- CuGaV₂ (P4/mmm, No. 123): r2SCAN modulus of rigidity (G) 59.6 GPa, Young's modulus 157 GPa, Poisson ratio 0.32, ρ_calc 7.32 g cm⁻³, incompressibility K 141 GPa, universal elastic anisotropy (AU) 7.7
- elpasolite Cl₆Cs₂LaNa (Fm3̄m, No. 225): r2SCAN+rVV10 modulus of rigidity (G) 11.8 GPa, Young's modulus 30.2 GPa, Poisson ratio 0.28, ρ_calc 3.29 g cm⁻³, incompressibility K 22.6 GPa, universal elastic anisotropy (AU) 0.85 [experiment: Cl6Cs2LaNa (elpasolite, Fm-3m): density = 3.26 g/cm³ (single crystal, Ce-doped)]